Crystal, Symmetry, System, Theory, Remark, "Distance from the Re atom to its nearest neighbour, Sb (charge +1) [Å]", Displacement of the Re atom from the lattice site (charge +1) [Å]
AlSb, "F-43m, no. 216", Re_Al center, r²SCAN+rVV10, this charge state isn't settled, 2.61, 0.07